bixbyite indium sesquioxide [Ia-3, cubic], Ga dopant on an In site complexed with a Hf dopant on an In site, charge +1, on the In site with 6 O at 2.18 Å and the In site with 6 O at 2.13 to 2.23 Å, atom: O with 1 Hf at 2.06 Å, 1 Ga at 2.13 Å and 2 In at 2.28 to 2.29 Å, 2.1 Å from the defect
functional: r²SCAN ΔSCF
remark: such values missed their lab check
change in oxygen 1s binding energy from its perfect-crystal value: 0.41 eV
initial-state O 1s binding-energy shift with respect to the pristine crystal: 0.34 eV
final-state contribution to the O 1s core-level shift relative to the perfect crystal: 0.07 eV

4H-silicon carbide, C-on-Si antisite defect complexed with a Si-on-C antisite defect, in its lowest form at each charge
functional: DD-r²SCAN
remark: not checked against measurements
relaxation volume in charge state 0: 4.8 Å3
formation energy sensitivity to equibiaxial tensile strain in the (001) plane for the defect with charge 0, ∂E_form/∂ε: -124 meV/%
strain derivative of the defect formation energy for uniaxial stress along [100] (tensile strain positive), charge state 0, minimum over defect orientations: -52 meV/%
rate of change of the formation energy with uniaxial-stress tensile strain along [100], q = 0, highest value over orientations: -45 meV/%

Lu2Ni2Al [Immm, orthorhombic], averaged over orientations, single crystal with fully diffuse surfaces
functional: PBEsol + a Boltzmann size-effect model
remark: not checked against measurements; its bulk resistivity comes from a calculation that missed its lab check
line resistivity at 295 K (5 nm CD, aspect ratio 1): 59.2 μΩ cm
line resistivity at 295 K (10 nm CD, aspect ratio 1): 42.4 μΩ cm
line resistivity at 295 K (20 nm CD, aspect ratio 1): 34.0 μΩ cm
line resistivity at 295 K (50 nm CD, aspect ratio 1): 29.2 μΩ cm

(0001)-oriented β-Si3N4 with 6.0 F per nm² and 6.0 NH per nm², Hf atom (in C11H13Hf; bonded to 11 C, and to F of the surface) of reacted HfCp2Me2 (split into C11H13FHf (with F from the slab, with no bond to the surface) and CH3 (on Si)), coverage 0.67 per nm²
functional: r²SCAN on r²SCAN+rVV10 geometries
remark: other products may be lower
net Bader charge of the hafnium atom in the ground state: 2.24 e
atoms-in-molecules (AIM) charge on Hf with the core vacancy present and its charge counted: 2.15 e
Bader electron gain ΔN of the adsorbate in response to core ionization (overestimates the transferred charge): 0.14

ZnO in the P63mc structure containing 5.9×10²⁰ cadmium impurities per cubic centimeter on 1.39% of the zinc lattice positions, periodic array of neutral dopants, at the undoped r2SCAN lattice, no spin-orbit coupling
functional: TASK on r²SCAN geometries
remark: not checked against measurements
doped-to-undoped conduction band velocity ratio at the filling level for one electron per dopant, corrected for supercell band folding: 1
spectral weight of the unfolded conduction band at the level corresponding to one electron per dopant: 99 %
Cd contribution to the conduction band at the energy reached by filling it with one electron per dopant: 2.0 %
projection of the pristine host conduction band onto the atom the dopant replaces, at the Fermi energy assuming one electron per dopant: 0.7 %

h-BN [P63/mmc], vacancy of B, at the measured lattice, charge 0, spin 1/2, about C2v symmetry, nucleus: N with 3 B at 1.45 to 1.46 Å, 4.42 Å from the atom with the most spin, mean of 2 alike
functional: HSE
remark: may be spin-contaminated
smallest-magnitude principal value of the ¹⁴N hyperfine tensor: -9.13 MHz
intermediate-magnitude principal value of the ¹⁴N hyperfine tensor: -9.21 MHz
¹⁴N HFC tensor principal value of greatest magnitude: -16.6 MHz
core contribution to A_iso(¹⁴N): 2.19 MHz

gaseous Fe(acac)3, name: tris(acetylacetonato)iron
functional: binary-encounter-Bethe (BEB) theory on Hartree-Fock orbitals with an ωB97M-V threshold
remark: not checked against measurements; its ionization threshold is unsure
total ionization cross section at an incident electron energy of 70 eV: 44.3 Å²
total ionization cross section at an incident electron energy of 100 eV: 44.3 Å²
total ionization cross section at an incident electron energy of 200 eV: 36.5 Å²
total ionization cross section at an incident electron energy of 500 eV: 22.2 Å²
total ionization cross section at an incident electron energy of 1000 eV: 13.6 Å²

Ni(CO)4 adsorbed on Al/Ni-terminated NiAl(110) precovered with 22.4 Ni per nm², 0.94 nm² cell
functional: r²SCAN+rVV10//rev-vdW-DF2
remark: the same calculation in rev-vdW-DF2 missed its lab check on clean surfaces; the surface itself rearranges; may include the slab's own magnetism; an adsorbed state may be short-lived; it may split as it lands
adsorption energy relative to that on the clean surface (positive = destabilized): -0.99 eV

C on O's site near the interface of amorphous Al2O3 on β-Ga2O3(-201), 0.8 Å into the β-Ga2O3 from interface 1
functional: HSE
remark: one site in one model; one charge is only metastable; this method missed its lab check
ε(-1/-2) − E_VBM(β-Ga2O3): 5.07 eV

monoclinic HfO2 [P21/c], N on O's site next to Ti on Hf's site, charge 0, spin 1/2, on the O site with 3 Hf at a mean 2.08 Å, about C1 symmetry, nucleus: Hf with 6 O at 2.04 to 2.24 Å and 1 N at 2.16 Å, 2.16 Å from the atom with the most spin
functional: r²SCAN on HSE06 geometries
remark: this charge is never the stable one
spin density integrated over the atom's Voronoi cell: 0.002 electrons

CH3CH(CH2)NCCH3* → CH3C(CH2)NCCH3* + H* on Co/Si-terminated CoSi2(110)
functional: optB88-vdW//rev-vdW-DF2
remark: the same calculation in rev-vdW-DF2 missed its lab check
activation energy (Ea) relative to the adsorbed reactant state: 0.98 eV

second saddle point for aqueous scission of the Si-N bond in Si(NH2)2(OH)-NH2 by OH⁻ in the presence of N(CH3)4⁺ (silicon nitride cluster model), 3 further explicit waters, etchant at 1 mol/L, its parts already together, associative path; at this point: H transfer
functional: ωB97M-V/SMD//B3LYP-D4
WBI of the Si–N bond to the leaving group: 0.52
IAO net charge q(Si) of the central atom: 1.75 e
IAO charge on the leaving N: -0.90 e

initially clean Ge(100)-p(2×2) with buckled dimers after adsorption of 12.5 S atoms per nm², 1.28 nm² cell
functional: r²SCAN+rVV10
remark: a rebuilt layer, which a real surface needn't reach; from a provisional projection
mean S-Ge ICOHP for added S bonded to 2 Ge: -5.89 eV
average covalent bond order ICOBI between S and Ge for newly added S bonded to 2 Ge: 0.92

cubic boron arsenide, As-on-B antisite defect complexed with a Si dopant on a B site, in its lowest form at each charge
functional: HSE
remark: not checked against measurements
relaxation volume (charge state -1, electron reservoir at the VBM): 30.1 Å3
relaxation volume at charge -1, Fermi level at the bottom of the conduction band: 31.2 Å3
minimum dE_f/dε over defect orientations for biaxial tensile strain in the (001) plane, q = -1, EF at the VBM: -452 meV/%
upper bound over defect orientations of the formation energy change per unit tensile biaxial strain in the (001) plane, charge -1, Fermi level at VBM: -346 meV/%
dE_f/dε for uniaxial stress ∥ [110] (ε > 0 in tension, q = -1, EF = E_VBM, min. over orientations): -223 meV/%
formation energy change per unit tensile strain under [110] uniaxial stress, highest value over orientations, q = -1, EF at the valence band maximum: -159 meV/%

LiF(100) facet, ligand transfer F* + SiCl(CH3)3 → Cl* + SiF(CH3)3, which hands Cl to a top Li atom (originally bonded to 5 F), 1.18 nm² cell
functional: r²SCAN+rVV10
remark: not checked against measurements; the product has a lower form
overall reaction energy, separated reactants to separated products: 1.59 eV
product desorption energy: 1.14 eV

amorphous In-Ga-Zn oxide (In:Ga:Zn = 1:3:2), O atom (bonded to 3 Ga; 2.63 Å from the defect) at an O vacancy holding one H (charge -1; as H on metal; the missing O was bonded to 2 Ga and 1 Zn; nearest metals Ga at 1.6 Å, Zn at 1.7 Å, Ga at 1.9 Å, Ga at 2.9 Å and Zn at 3.4 Å)
functional: LAK on r²SCAN geometries
remark: such values missed their lab check; a learned potential made the glass; it may ionize in a larger cell; metals trap two of the electrons, and in HSE06 such forms are almost never as stable as charge +1
¹⁷O NMR quadrupolar coupling parameter C_Q: 4.86 MHz

Mo at the coincidence interface of Cu(111) with cubic (3C) SiC(111) terminated by Si, substituting on the most open Cu site, one solute atom per 0.72 nm², matched at 13:9 surface cells, rotated by 13.9°, SiC strained by -1.4% and -1.4%
functional: r²SCAN
remark: not checked against measurements; an idealized interface, with no sites tried inside the SiC
segregation energy ΔE_seg from a bulk Cu substitutional site (negative if bound): -0.67 eV

aluminum arsenide (AlAs), vanadium dopant on an Al site, net spin 2 μB at charge 0 and 3 μB at charge -1
functional: r²SCAN
remark: such values missed their lab check
Franck–Condon energy EFC in final charge state 0, from the ground-state geometry of initial charge state -1: 0.19 eV
SHR in charge state 0, from the geometry of charge state -1: 10
effective phonon energy at charge 0, 0/-1 configuration coordinate: 17 meV
Franck–Condon energy EFC in final charge state -1, from the ground-state geometry of initial charge state 0: 0.17 eV
SHR in charge state -1, from the geometry of charge state 0: 9.3
effective phonon energy at charge -1, 0/-1 configuration coordinate: 16 meV

monoclinic zirconium oxide, Pd dopant on a Zr site, charge -1, spin 1/2, about C1 symmetry, nucleus: Zr with 7 O at 2.00 to 2.32 Å, 3.94 Å from the atom with the most spin
functional: HSE
remark: hardly checked against measurements for such a metal; the isotropic part is numerically unsure by about 3 MHz; the isotropic part lacks core polarization
zirconium-91 principal hyperfine coupling (smallest in magnitude): -4.15 MHz
⁹¹Zr principal hyperfine coupling constant of intermediate magnitude: -4.97 MHz
⁹¹Zr hyperfine interaction tensor eigenvalue of greatest magnitude: -8.57 MHz

a-In-Ga-O (cation ratio In:Ga = 2:1), O atom (bonded to 2 In and 1 Ga; 2.50 Å from the defect) at an O vacancy (charge +2; the missing O was bonded to 4 In; nearest metals In at 2.2 Å, In at 2.3 Å, In at 2.3 Å, In at 2.5 Å and In at 3.6 Å)
functional: LAK on r²SCAN geometries
remark: such values missed their lab check; a learned potential made the glass
¹⁷O NMR quadrupolar coupling parameter C_Q: 4.30 MHz

shorted capacitor of wurtzite Al0.67Sc0.33N (0001) on Pt(111) and under Ti(0001), 8 cation planes thick, ordered alloy with zigzag chains of the rarer cation, fcc Pt and hcp Ti strained to fit the film, single domain, at the top electrode
functional: PBEsol with a finer k-mesh on r²SCAN+rVV10 geometries
remark: the same calculation in r2SCAN+rVV10 missed its lab check; an electrode reconstructed; an interface reacted; includes any change in the interface's bonding
change in the interfacial barrier EC − EF on ferroelectric switching (P away from minus toward the electrode): 0.26 eV

purple gold (AuAl2) [Fm-3m, cubic], Cd dopant on an Au site
functional: r²SCAN
remark: not checked against measurements
Cd impurity formation energy, referenced to bulk Cd and bulk Au: 2.21 eV

amorphous phase of GeSe2, one N2 molecule, at one cell's lowest site, centred 1.89 Å from the nearest atom of the undisturbed glass, closest contact N to Se 3.34 Å
functional: r²SCAN on r²SCAN+rVV10 geometries
remark: not checked against measurements; a learned potential made the glass; counted from a lower form of the glass
solution energy (relative to the free gas, negative if bound): 0.03 eV

outdiffusion of atomic hydrogen at the aluminum/ruthenium-terminated RuAl(110) surface, 1.3 H atoms/nm², from its most stable site 2.15 to 4.3 Å deep to that up to 2.15 Å deep
functional: rev-vdW-DF2
remark: not checked against measurements
overall ΔE‡ (no ZPE correction): 0.23 eV
ΔE_ZPE (transition state minus initial state): -0.06 eV
attempt frequency at 300 °C: 1.1e+13 s⁻¹

a-Ga-Zn-O (cation ratio Ga:Zn = 1:2), O atom (bonded to 3 Ga; 3.47 Å from the defect) at an O vacancy (charge +2; the missing O was bonded to 1 Ga and 2 Zn; nearest metals Zn at 1.7 Å, Ga at 2.6 Å, Zn at 3.1 Å, Zn at 3.2 Å and Ga at 3.3 Å)
functional: HSE06 on r²SCAN geometries
remark: such values missed their lab check; a learned potential made the glass
¹⁷O NMR quadrupolar coupling parameter C_Q: 6.09 MHz

aluminum nitride (AlN), C dopant on a N site complexed with a Ca dopant on an Al site, charge +1, spin 1/2, about Cs symmetry, nucleus: Ca with 3 N at 2.17 to 2.23 Å and 1 C at 2.31 Å, part of the defect, 2.23 Å from the atom with the most spin
functional: DD-PBE0 on HSE06 geometries
remark: this charge is never the stable one; rough, as it's sensitive to the k-mesh; the isotropic part lacks core polarization
isotropic hyperfine coupling constant a_iso of ⁴³Ca: -15.3 MHz
anisotropic ⁴³Ca hyperfine constant b (A∥ = a + 2b): -7.04 MHz

zirconium orthosilicate (ZrSiO4) [I41/amd, tetragonal], Mn in an interstitial position
functional: r²SCAN with HSE06 band edges
remark: a lower state may be missing; less sure for a partly filled d or f shell; the carriers may be the host's own; a charge may not be stable; the host's gap may be too narrow
(0/3−) CTL above the VBM: 5.92 eV
(0/3−) CTL below the CBM: 0.53 eV

reaction [Fe(H2O)6]³⁺ + C5H10NO2S⁻ ⇌ [Fe(C5H11NO2S)(OH)(H2O)4]²⁺ + H2O in aqueous solution, ligand, in any protonation state: L-methioninate
functional: r²SCAN-D4/SMD//B3LYP-D4 with 12 explicit outer waters
remark: the same calculation in ωB97M-V/SMD missed its lab check; the method's mean absolute error on like measurements is 2.9 log units
log stability constant (log₁₀ K) at 25 °C: 9.9

TiAlN2 [I41/amd, tetragonal], Fe dopant on a Ti site, an ordered alloy
functional: PBEsol on r²SCAN geometries
remark: not checked against measurements
Fe impurity formation energy, referenced to bulk Fe and bulk Ti: 3.70 eV

bilayer of GaSe-type Ga2SSe (S-Ga-Ga-Se from the bottom) on GaS in AbbA AccA stacking, sites lettered from the bottom, anions in capitals, strained to a common lattice
functional: HSE06-D3(BJ) on r²SCAN+rVV10 geometries
remark: not checked against measurements; sensitive to the layer spacing, which this method didn't relax
stacking energy relative to AbbA BaaB: 91.42 meV per unit cell

amorphous InGaZnO_x (In/Ga/Zn molar ratio 3/1/1), In atom (bonded to 6 O; 3.88 Å from the defect) at an O vacancy (charge +2; the missing O was bonded to 4 In; nearest metals In at 2.2 Å, In at 2.6 Å, In at 2.7 Å, In at 3.1 Å and In at 3.6 Å)
functional: HSE06 on r²SCAN geometries
remark: such values missed their lab check, which had only other elements; a learned potential made the glass
¹¹⁵In quadrupolar coupling constant C_Q: 176 MHz

isolated slab with 6 metal-atom layers built from bulk ferroelectric Pca21 Hf0.5Zr0.5O2 in the (001) orientation, polar axis c, Hf and Zr in alternate planes, 1×2 cell, with 2 × (OH⁻ added on the positive face and H⁺ added on the negative face), doped with 2 Dy for Hf and 1 O vacancy per 53 Å² cell, dopants in the middle layers
functional: r²SCAN+rVV10
remark: not checked against measurements; includes the doped film's leaving its phase; includes a move of the O vacancy to the surface
average ECN of Dy: 6.35
average bond length d_avg at the Dy site: 2.261 angstrom
average Bader effective charge of Dy: 2.11 e
shortest Dy–Dy distance: 3.76 angstrom
minimum distance between Dy and the oxygen vacancy: 7.71 angstrom
mean Δ(bond vector) far from dopants: 0.51 angstrom